crystal & symmetry & lab value & theory & result \\
\hline
rhombohedral yttrium sulfofluoride & R$\bar{3}$m, #166 & YSF (hexagonal β, P63/mmc): density 3.97 g/cm³ (X-ray density) & r²SCAN & shear modulus 36.9 GPa; Young's modulus 96.4 GPa; Poisson ratio 0.31; density 3.97 g/cm³; hydrostatic bulk modulus 82.6 GPa; universal anisotropy index 1.3 \\
triclinic InCr$_{5}$S$_{8}$ & P1, #1 & - & r²SCAN & volume 18.4 Å³/atom \\
monoclinic Ba$_{2}$LaNpO$_{6}$ & P2$_{1}$/c, #14 & - & r2SCAN shifted to the HSE06 gap & onset of direct absorption at 1 per μm 4.17 eV; computed onset above band gap 1.02 eV; onset of direct absorption at 10 per μm 5.63 eV; direct absorption at 589 nm 0.00 per μm; efficiency of an ideal solar cell 0.5 μm thick by direct absorption 0.4 % \\
monoclinic Li$_{2}$CeMnCl$_{8}$ & P2/m, #10 & - & r2SCAN+U+rVV10 & field gradient Vzz (Li) 0.055 ×10²¹ V/m²; field gradient's asymmetry (Li) 0.48; quadrupole coupling size (Li) 0.053 MHz; highest NQR line (Li) 0.028 MHz; field gradient Vzz (Mn) -6.15 ×10²¹ V/m²; field gradient's asymmetry (Mn) 0.20 \\